{"formula": "beta-Si₃N₄(0001) surface", "case": "5.8 Å film", "xc": "PBE", "remark": "doubtful: it includes the strain energy of another functional's geometry", "surface energy per unit area [J/m2]": 2.59, "expt.": "Si3N4 (phase not stated): mean surface energy = 1.8 J/m² (powder, clean, not oxidised)"}
{"formula": "iron nickel germanide (FeNiGe₂)", "sg": "Pmn2₁", "case": "(010) slab, 5.5 Å film", "xc": "PBEsol", "remark": "doubtful", "surface energy per unit area [J/m2]": 2.50}
{"formula": "Y₃Al₂ intermetallic", "sg": "P4₂/mnm", "case": "(100) slab, 12.4 Å film", "xc": "SevenNet-0 (machine-learned potential)", "surface energy per unit area [J/m2]": 0.91}
{"formula": "TiNbGe₂Si₂(100) surface", "sg": "C2", "case": "8.6 Å film", "xc": "PBE", "surface energy per unit area [J/m2]": 1.62}
{"formula": "reidite (ZrSiO₄)", "sg": "I4₁/a", "case": "(001) slab, 10.6 Å film", "xc": "PBE", "surface energy per unit area [J/m2]": 0.87}
{"formula": "hafnium titanium nitride (HfTi₃N₂)", "sg": "Amm2", "case": "(010) slab, 13.9 Å film", "xc": "PET-OMAD-S (machine-learned potential)", "surface energy per unit area [J/m2]": 2.04}
{"formula": "body-centered cubic K(111) surface", "case": "21.4 Å film", "xc": "PBE+D2", "remark": "doubtful: it includes the strain energy of another functional's geometry", "surface energy per unit area [J/m2]": 0.15, "expt.": "K (Im-3m): mean surface energy = 0.12 J/m²"}
{"formula": "B1 MgS(110) surface", "case": "5.5 Å film", "xc": "PET-OMAD-S (machine-learned potential)", "surface energy per unit area [J/m2]": 1.10}
{"formula": "GaAl2", "sg": "C2/c", "case": "(001) surface, 11.5 Å film", "xc": "PBEsol", "surface energy per unit area [J/m2]": 0.86}
{"formula": "manganese iron telluride (MnFeTe₂)", "sg": "P3̄m1", "case": "(112̄0) slab, 6.2 Å film", "xc": "PBE", "surface energy per unit area [J/m2]": 0.65}
{"formula": "beta-CsCl(001) surface", "case": "10.3 Å film", "xc": "PBEsol", "surface energy per unit area [J/m2]": 0.10}
{"formula": "gallium aluminum antimonide (GaAlSb₂)", "sg": "R3m", "case": "(112̄0) slab, 4.3 Å film", "xc": "PBEsol", "surface energy per unit area [J/m2]": 0.51}
{"formula": "Ru₃Ga₄ intermetallic", "sg": "C2/m", "case": "(001) slab, 14.3 Å film", "xc": "PBEsol", "surface energy per unit area [J/m2]": 1.61}
{"formula": "Pd₂AuSn₂ intermetallic", "sg": "P3m1", "case": "(112̄0) slab, 6.7 Å film", "xc": "PBEsol", "surface energy per unit area [J/m2]": 0.94}
{"formula": "B27 TiSi(100) surface", "case": "6.5 Å film", "xc": "LDA", "remark": "doubtful: it includes the strain energy of another functional's geometry", "surface energy per unit area [J/m2]": 2.59}
{"formula": "wurtzite InN(112̄0) surface", "case": "7.1 Å film", "xc": "PBE", "surface energy per unit area [J/m2]": 1.25}